formula  case  method  remark  result
α-cristobalite SiO2(101) at a single-silanol coverage of 4.9 groups/nm²  etch step (*O)2SiF2 + HBr(g) → (*O)SiBrF2 + *OH (HBr breaking the Si-O back bond; once the site has reacted with 1 HF), 1.63 nm² cell  r2SCAN+rVV10  not checked against measurements  energy of adsorption before reaction (negative = favourable) -0.44 eV; energy change on forming the product from the separated reactants 0.25 eV; reaction energy E_rxn of product formation at the best site located, referenced to infinitely separated reactants 0.10 eV
hydroxylated monoclinic ZrO2(-111), with 4.5 bridging OH per nm²  reaction [C4H10O3P]H* + MoO2Cl2 → [C4H10O3P]MoO2Cl* + HCl at a full inhibitor layer of butylphosphonic acid (bound by BuPO3H2 + OH* → PC4H10O3* + H2O; 4.5 per nm²), 1.33 nm² cell  HSE06-D3(BJ)//r2SCAN+rVV10  not checked against measurements; a chelated product may be lower; the reference layer relaxed to a lower form  reaction energy with the products still adsorbed, referenced to the separated reactants -0.40 eV
a-In-Ga-O (cation ratio In:Ga = 1:2)  O atom (bonded to 3 Ga; 2.49 Å from the defect) at an O vacancy holding one H (charge +1; as H on metal; the missing O was bonded to 4 Ga; nearest metals Ga at 1.8 Å, Ga at 2.0 Å, Ga at 2.2 Å, Ga at 2.2 Å and Ga at 3.3 Å)  LAK on r2SCAN geometries  such values missed their lab check; a learned potential made the glass  ¹⁷O quadrupolar coupling constant C_Q 5.89 MHz
hydroxylated monoclinic HfO2(-111) surface (2.3 terminal OH/nm², 2.3 bridging OH/nm²)  O atom (in CH3O3S; bonded to S, and to Hf of the surface; one of 2 alike) of reacted MeSO3H (split into CH3O3S (on Hf) and H (on O)), coverage 0.76 per nm²  PBEsol ΔSCF on r2SCAN+rVV10 geometries  not checked against measurements; other products may be lower  O 1s BE shift (ref. S-bonded O in MeSO3H gas) -1.53 eV